Zn migration by the vacancy mechanism in Ti2AlC (P63/mmc) (on Al's site, paired with a vacancy of Al) was studied in optB86b-vdW on r2SCAN geometries (remark: not checked against measurements; activation energies built on it missed their lab check), where its migration barrier within the (001) plane equals 0.82 eV and its highest transition-state energy among the impurity hops, referenced to the ground-state impurity–vacancy complex equals 0.55 eV.
The etch step (*Si)2SiCl2 + Cl2(g) → (*Si)SiCl3 + *SiCl (Cl2 breaking the Si-Si back bond; once the site has reacted with 1 Cl2) on Si0.5Ge0.5(100)-(2×1), with one Cl on each dimer atom (at the Si that starts bonded to Cl at 2.04, Cl at 2.06, Si at 2.33 and Si at 2.33 Å, whose 2.33 Å bond breaks, 1.22 nm² cell) was studied in r2SCAN+rVV10 (remark: not checked against measurements; includes the strain of a crowded layer; one random arrangement of the alloy), where its adsorption energy of the pre-reaction complex (negative if exothermic) equals -0.21 eV and its energy change on forming the product from the separated reactants equals -2.73 eV.
Within r2SCAN with semicore states, an In atom (bonded to 5 O at 2.10 to 2.40 Å) in amorphous ternary oxide containing indium and gallium in a mole ratio of 1 to 5 (sample 4, generated by quenching, no defect introduced) (remark: such values missed their lab check, which had only other elements; a learned potential made the glass) is found to have a C_Q (e²qQ/h) of ¹¹⁵In of 240 MHz.
An N atom (bonded to 3 Ga at 1.92 to 1.93 Å; 2.2 Å from the defect's centre; 6.1 Å into the GaN from the interface at the N face (000-1) of GaN) at a Ga vacancy (charge 0; spin moment 3 μB; 6.1 Å into the GaN from the interface at the Ga face (0001) of GaN) in a stack of Al$_{2}$O$_{3}$ film on the GaN(0001) substrate was studied in r2SCAN ΔSCF on HSE06 geometries (remark: atoms' shifts narrowly missed their lab check; one small model of the interface; the glass has partly ordered; the mean of any spin-split line), where its E$_{B}$(N 1s, with defect) − E$_{B}$(N 1s, same atom without defect) equals -1.20 eV.
Within r2SCAN-D4//ωB97X-D3(BJ), the homogeneous gas-phase protolytic reaction between W(NH$_{2}$)$_{2}$F$_{4}$ and NH$_{3}$ producing W(NH$_{2}$)$_{3}$F$_{3}$ and HF (remark: the same calculation in ωB97M-V missed its lab check on transition metals' reaction enthalpies) is found to have a heat of reaction ΔH at 298 K of 54.5 kJ/mol.
Within PBEsol ΔSCF on HSE06 geometries, a Si atom (bonded to 2 O at 1.62 to 1.63 Å and 2 N at 1.67 to 1.92 Å; 2.5 Å from the defect's centre; 1.7 Å into the amorphous SiO2 from the interface at the Si face (0001) of 4H-SiC) at an O vacancy (charge +2; 3.9 Å into the amorphous SiO2 from the interface at the Si face (0001) of 4H-SiC) in a stack of nitrided SiO$_{2}$ film on the polar 4H-SiC surfaces (remark: atoms' shifts narrowly missed their lab check; one small model of the interface; the frozen core made Si's shifts 12% too large in test molecules; includes this model's interface dipole; not converged with the cell's size) is found to have a Si 2p core-level shift relative to the mean binding energy inside defect-free 4H-SiC of 3.19 eV and an initial-state Si 2p CLS vs. the mean line of the defect-free 4H-SiC interior of 2.48 eV.
Within GGA-PBEsol, Eu-doped, O-deficient tetragonal Hf$_{0.5}$Zr$_{0.5}$O$_{2}$ (P42/nmc) with Eu on 18.8% of cation sites and compensating vacancies on 4.69% of O sites (0 GPa, Hf$_{13}$Zr$_{13}$Eu$_{6}$O$_{61}$ quasirandom supercell, single configuration) (remark: the same calculation in r2SCAN+rVV10 missed its lab check; the polar phase is strongly distorted; a more distorted form of the stress-free polar phase is lower; the tetragonal cell is distorted, and is tetragonal only on average; nearer to cubic than to tetragonal) is found to have a ΔE relative to the polar Pca2_1 phase of -79.5 meV per formula unit.
A defect pair of substitutional platinum and substitutional boron in diamond cubic Si (most favourable atomic arrangement for each defect charge) was studied in DD-r2SCAN, where its (0/+1) charge transition level above the VBM equals 0.28 eV, its shift per unit pressure of the (+1/0) defect level measured from the valence band edge, E$_{T}$ − E$_{V}$ equals -8 meV/GPa and its d[E$_{C}$ − ε(+1/0)]/dP equals -9 meV/GPa.
the HF$_{2}$⁻-induced splitting of the Si–Si linkage in SiHF$_{2}$-SiH$_{3}$ (a molecular model of silicon) in water with NH$_{4}$⁺ present (3 more waters included explicitly, 1 mol dm⁻³ etchant with its components already associated, proceeds associatively, not by the lowest path found) was studied in LC-ωPBE-D3(BJ)/SMD//B3LYP-D4 (remark: this method missed its lab check), where its Gibbs energy of activation at 25 °C taken as the largest increase from the reactants or any preceding minimum equals 82.6 kJ/mol.
Within r²SCAN, wurtzite Al0.67Sc0.33N with Y on 16.7% of the cation sites ((0001) film at -2% biaxial strain, one quasi-random Al24Sc16Y8N48 cell, lowest unconstrained path found for polarization reversal in 48 formula units) (remark: not checked against measurements) is found to have a transition-state energy for polarization switching, relative to the initial polar state of 53.0 meV per formula unit.
V_O in a-In-Ga-Zn-O (In:Ga:Zn = 5:1:3) (N = 168 atoms, sample 2, E$_{F}$ − E$_{CBM}$ = 0, with respect to ½O$_{2}$) was studied in HISS (remark: a learned potential made the glass; not checked against measurements), where its defect formation energy at the lowest-energy site, q = +2 equals 1.91 eV.
Within HSE06 on r2SCAN geometries, a Ga atom (bonded to 4 O; 3.47 Å from the defect) at an O vacancy (charge 0; the missing O was bonded to 1 In, 1 Ga and 1 Zn; nearest metals Ga at 1.6 Å, Zn at 1.6 Å, In at 1.9 Å, Ga at 3.5 Å and Ga at 3.6 Å) in InGaZnO$_{4}$ (amorphous, quench rate = 3 K/ps) (remark: such values missed their lab check; a learned potential made the glass) is found to have a ⁷¹Ga quadrupole coupling constant (C_Q) of 19.6 MHz.
the gas-phase dissociative electron attachment e⁻ + VH(NHMe)3 → V(NHMe)3 + H⁻ was studied in r2SCAN-D4//ωB97X-D3(BJ) (remark: not checked against measurements), where its thermodynamic threshold energy at 0 K equals 1.89 eV.
An O atom (bonded to 1 In and 3 Zn; 3.43 Å from the defect) at an O vacancy (charge +2; the missing O was bonded to 3 In and 1 Zn; nearest metals In at 2.3 Å, Zn at 2.4 Å, In at 2.7 Å, In at 2.8 Å and In at 3.0 Å) in amorphous In-Zn oxide (In:Zn = 2:1) was studied in r²SCAN (remark: not checked against measurements; a learned potential made the glass; includes a lasting rearrangement of the glass; without the cell's charged background, about 0.2 eV higher per unit of positive charge; with the core hole its sign may differ), where its ΔE$_{B}$(O 1s, initial state) with respect to the pristine-film O average equals 0.18 eV and its defect-induced initial-state shift in the O 1s binding energy of the same atom equals 0.17 eV.
The reaction O-H* + Si2Cl6 → O-Si(SiCl3)Cl2* + HCl (first ligand exchange; SiCl3 = trichlorosilyl) on Ge(100)-(2×1), with one OH and one H on each dimer, and every OH on the same side of the row (1.28 nm² cell) was studied in HSE06-D3(BJ)//r2SCAN+rVV10 (remark: not checked against measurements), where its precursor-state adsorption energy before reaction (negative = bound) equals -0.89 eV, its overall reaction energy, from separated reactants to separated products equals -0.79 eV, its E$_{rxn}$ with the gaseous product still adsorbed, relative to the separated reactants equals -1.10 eV and its desorption energy of the gas-phase product equals 0.31 eV.
Within HSE06 ΔSCF on r2SCAN+rVV10 geometries, a surface Al atom (bonded to 4 O, and to Cl of the adsorbate; 1.0 Å below the adsorbate-free surface's top heavy atom) beside reacted BCl3 (split into BCl2 (on Al and O) and Cl (on Al)) on clean a-Al$_{2}$O$_{3}$ slab (adsorbed at a surface density of 0.90 × 10¹⁴ per cm²) (remark: its lab check passed, but had no case like this; one small patch, and a learned potential made the glass; other products may be lower) is found to have an Al 2p3/2 chemical shift referenced to the substrate's own Al 2p3/2 line of 0.60 eV.
Within LDA, layered hexagonal AlN co-doped with 4.17 cat% Ga and 4.17 cat% La, held flat (0 GPa, Al$_{44}$Ga$_{2}$La$_{2}$N$_{48}$ quasirandom supercell, single configuration) (remark: not checked against measurements) is found to have an energy relative to the wurtzite phase of 235.7 meV per formula unit.
V_O + H near the interface of o-Hf$_{0.5}$Zr$_{0.5}$O$_{2}$(100) on amorphous SiO$_{2}$ (in orthorhombic Hf$_{0.5}$Zr$_{0.5}$O$_{2}$, 5.9 Å from interface 1) was studied in TASK (remark: one site in one model; a metastable level in HSE06; the passivant doesn't stay bonded at the defect; a nearby site is lower; a lower state of another sort isn't counted; its depth differs with its charge; the same calculation in HSE06 missed its lab check), where its (+3/+2) charge transition level above the VBM of orthorhombic Hf$_{0.5}$Zr$_{0.5}$O$_{2}$ equals 3.13 eV.
Within ωB97M-V/SMD//B3LYP-D4 with 12 explicit outer waters, the reaction [Fe(C$_{2}$H$_{3}$O$_{2}$)$_{2}$(H$_{2}$O)$_{4}$]⁺ + C$_{2}$H$_{3}$O$_{2}$⁻ ⇌ [Fe(C$_{2}$H$_{3}$O$_{2}$)$_{3}$(H$_{2}$O)$_{3}$] + H$_{2}$O in water (ligand, in any protonation state: acetate) (remark: this method missed its lab check; the method's mean absolute error on like measurements is 2.5 log units) is found to have a log₁₀ K$_{bind}$ (25 °C) of 3.1 and a standard Gibbs energy of reaction (Δ$_{r}$G°) at 25 °C of -17.6 kJ/mol.
Within HSE, substitutional zinc on the silicon site in 4H-SiC (P6$_{3}$mc) (at a hexagonal (h) Si lattice site, total spin moment 3 μB in the +1 charge state and 2 μB in the 0 charge state) (remark: the spin is unsure; such values missed their lab check) is found to have a ΔE$_{rel}$ at q = +1, initial geometry q = 0 of 0.27 eV, a dimensionless Huang–Rhys coupling constant S for the defect relaxing in charge state +1 from its charge 0 geometry of 5.0, a ħω_eff, charge state q = +1, along the +1/0 configuration coordinate of 43 meV, a ΔE$_{rel}$ at q = 0, initial geometry q = +1 of 0.32 eV, a dimensionless Huang–Rhys coupling constant S for the defect relaxing in charge state 0 from its charge +1 geometry of 5.4 and a ħω_eff, charge state q = 0, along the +1/0 configuration coordinate of 50 meV.
An O atom (bonded to 2 Ga and 1 Zn; to 2 Ga and 2 Zn without the defect; 3.16 Å from the defect) at an O vacancy with one H 2.5 Å away (charge -1; as H on metal; the missing O was bonded to 1 Ga and 2 Zn; the metals nearest to the vacant site are Zn at 1.3 Å, Ga at 1.7 Å, Ga at 2.8 Å, Zn at 2.9 Å and Zn at 3.4 Å) in amorphous InGaZnO_x (In/Ga/Zn molar ratio 1/3/6) was studied in r²SCAN (remark: not checked against measurements; a learned potential made the glass; metals trap two of the electrons, and in HSE06 such forms are almost never as stable as charge +1; without the cell's charged background, about 0.2 eV higher per unit of positive charge; with the core hole its sign may differ), where its ΔE$_{B}$(O 1s, initial state) with respect to the pristine-film O average equals 0.05 eV and its defect-induced initial-state shift in the O 1s binding energy of the same atom equals 0.01 eV.
Yttrium diffusion by exchange with a vacancy in hexagonal TiB$_{2}$ (P6/mmm) (substituting for Ti, as a complex with a vacant Ti site) was studied in r²SCAN, where its q$_{Bader}$(Y) at the transition state equals 1.53 e, its local magnetic moment on Y in the transition state equals 0 μB, its relaxation volume ΔV$_{rel}$ at the transition state equals 14.5 Å3, its minimum Y-B distance at the transition state equals 2.44 Å and its minimum Y-Ti distance at the transition state equals 3.00 Å.
the conversion of one adsorbed N$_{2}$H$_{4}$ to 2 adsorbed NH$_{2}$ species on the ruthenium (0001) surface precovered by C$_{2}$H$_{5}$ at an areal density of 5.9 per nm² (surface cell area 1.02 nm²) was studied in harmonic transition-state theory on optB88-vdW//rev-vdW-DF2 (remark: the same calculation in rev-vdW-DF2 missed its lab check on clean surfaces' barriers; any barrier to entering the layer is left out), where its common logarithm of the reaction probability per surface collision from the gas phase at 300 °C, layer blocking not included equals -2.2.
atomic Ni adsorbed on Ni-terminated δ-Ni2Si(100) (axes b < a < c) precovered with 8.6 SiCl per nm² (surface cell area 1.05 nm²) was studied in rev-vdW-DF2 (remark: this method missed its lab check on clean surfaces; the layer rearranges into a lower form than its reference), where its formation energy with solid elemental Ni as reference equals -0.41 eV and its ΔE$_{ads}$ relative to the clean surface (positive = weaker adsorption) equals -0.47 eV.
Within r²SCAN, an O atom (bonded to 2 In and 2 Ga; 3.25 Å from the defect) at an O vacancy holding one H (charge -1; as H on metal; the missing O was bonded to 1 In, 1 Ga and 1 Zn; nearest metals In at 1.9 Å, Ga at 2.0 Å, Zn at 2.4 Å, In at 2.5 Å and Ga at 3.0 Å) in amorphous InGaZnO_x (In/Ga/Zn molar ratio 3/2/1) (remark: not checked against measurements; a learned potential made the glass; it may ionize in a larger cell; metals trap two of the electrons, and in HSE06 such forms are almost never as stable as charge +1; includes a lasting rearrangement of the glass; without the cell's charged background, about 0.2 eV higher per unit of positive charge; with the core hole its sign may differ) is found to have a ΔE$_{B}$(O 1s, initial state) with respect to the pristine-film O average of -0.24 eV and a defect-induced initial-state shift in the O 1s binding energy of the same atom of -0.10 eV.
Zn diffusion in the Ir bulk was studied in GGA-PBEsol (remark: the same calculation in r2SCAN missed its lab check), where its Zn_Ir–V_Ir pair migration barrier equals 2.56 eV.
A surface Pt atom (bonded to 9 Pt, and to O of the adsorbate; 0.1 Å above the adsorbate-free surface's top heavy atom; one of 3 alike) beside reacted N2O (split into N2 (on Pt) and O (on Pt)) on Pt(111) (clean surface) (adsorbed at a surface density of 0.94 × 10¹⁴ per cm²) was studied in r2SCAN+rVV10 (remark: other products may be lower), where its min. Pt-Pt bond distance equals 2.71 Å, its max. Pt-Pt bond distance equals 2.98 Å and its surface–adsorbate Pt–O bond length equals 2.03 Å.
Within DD-PBE0 on HSE06 geometries, substitutional beryllium on the boron site in h-BN (P6$_{3}$/mmc) (at the measured lattice, charge 0, spin 1/2, about C2v symmetry, nucleus: Be with 3 N at 1.54 to 1.58 Å, part of the defect, 1.58 Å from the atom with the most spin) is found to have an isotropic hyperfine coupling constant for ⁹Be of 4.03 MHz, an axial hyperfine constant (A∥ − a$_{iso}$)/2 of the ⁹Be nucleus of -0.92 MHz, a quadrupole interaction constant eQV_zz/h for ⁹Be of 2.41 MHz and a local spin population from Voronoi analysis of -0.009 electrons.
Within r2SCAN on HSE06 geometries, Ge on Al's site next to a vacancy of N in wurtzite AlN (P63mc) (charge -3, spin 1/2, about Cs symmetry) is found to have a spin population summed over all Al atoms of 0.26 electrons, a spin population summed over all Ge atoms of 0.38 electrons and a spin population summed over all N atoms of 0.36 electrons.
Within r²SCAN, tetragonal Ru$_{2}$Al$_{3}$ (I4/mmm) (Os$_{2}$Al$_{3}$-type, uniaxial tension along [110], other stress components relaxed) is found to have an E$_{strain}$ at tensile strain ε = 1% of 1.3 meV per atom, an E$_{strain}$ at tensile strain ε = 2.5% of 8.1 meV per atom, an E$_{strain}$ at tensile strain ε = 5% of 30.9 meV per atom and an E$_{strain}$ at tensile strain ε = 7.5% of 66.1 meV per atom.
Within PBEsol on r2SCAN geometries, substitutional aluminum on the silicon site in orthorhombic TiSi (Pnma) (remark: not checked against measurements) is found to have a dissolution energy of Al with elemental bulk Al and Si as reference states of 1.08 eV.
An O atom (bonded to 4 In; to 3 In without the defect; 2.53 Å from the defect) at an O vacancy (charge +2; the missing O was bonded to 2 In and 1 Ga; nearest metals Ga at 1.9 Å, In at 2.5 Å, In at 2.8 Å, In at 3.2 Å and In at 3.6 Å) in amorphous ternary oxide containing indium and gallium in a mole ratio of 2 to 1 was studied in r²SCAN (remark: such values missed their lab check; a learned potential made the glass; includes a lasting rearrangement of the glass; the sign means little, as η is near 1), where its ¹⁷O QCC (C_Q) equals -2.55 MHz and its electric field gradient asymmetry parameter equals 0.98.